First-principles data

Formula  Space group  System  Method  Remark  Result
wurtzite GaN  P63mc  B on Ga's site next to Mn on Ga's site, charge 0, C1 symmetry, local vibrational mode: the 5th highest of 9, mostly of atoms other than the defect's B, in a phonon gap  r²SCAN  -  fraction of the mode's kinetic energy on a nearby N atom 0.34; modal KE fraction (N neighbour, 1.66 Å from defect B) 0.13; modal KE fraction (N neighbour, 1.68 Å from defect B) 0.08; modal KE fraction (N neighbour, 1.62 Å from defect B) 0.08; modal KE fraction (N neighbour, 1.67 Å from defect B) 0.07; fraction of the mode's kinetic energy on a nearby Mn atom 0.03
B3 aluminum arsenide  -  carbon–vacancy complex (CAs–VAs), charge +2, Cs symmetry, local vibrational mode: the 6th highest of 8, in a phonon gap  r²SCAN  the structure may be metastable in r2SCAN  modal KE fraction (Al neighbour, 1.95 Å from defect C) 0.26; proportion of the vibrational mode's kinetic energy carried by an Al neighbour 2.03 Å away from the C of the defect (greater share of 2 such neighbours) 0.12; KE(defect C)/KE(mode) 0.10; mode kinetic energy fraction on Al at 2.03 Å from the defect C atom (lower value of 2 such neighbors) 0.10; modal KE fraction (nearby As, higher value of 2) 0.08; squared amplitude of the normalized mass-weighted eigenvector on a nearby As atom (smaller value of 2 such atoms) 0.07
4H-silicon carbide  -  carbon–titanium complex (CSi–TiSi), 4H polytype, charge -1, C1 symmetry, local vibrational mode: the 3rd highest of 5, in a phonon gap  r²SCAN  less sure, as it changed much in a smaller cell  squared amplitude of the normalized mass-weighted eigenvector on a nearby C atom (smaller value of 2 such atoms) 0.03; fraction of the mode's kinetic energy on a nearby Ti atom 0.03
alpha-quartz germanium dioxide  P3121, #152  phosphorus at the germanium position (PGe), charge +1, C2 symmetry, local vibrational mode: the 9th highest of 9, in a phonon gap  r²SCAN  -  fractional contribution to the mode's kinetic energy from the largest contributor of 4 oxygen atoms 1.54 Å from the defect's phosphorus 0.15; KE(defect P)/KE(mode) 0.15; proportion of the vibrational mode's kinetic energy carried by an O neighbour 1.54 Å away from the P of the defect (2nd greatest share of 4 such neighbours) 0.14; fraction of the mode's kinetic energy on an O atom 1.54 Å from the defect's P (3rd largest fraction among 4 such atoms) 0.13; weight in the mode's kinetic energy distribution (KED) of a single O at 1.54 Å from the defect P, 4th highest of 4 such atoms 0.11; modal KE fraction (nearby Ge, higher value of 2) 0.08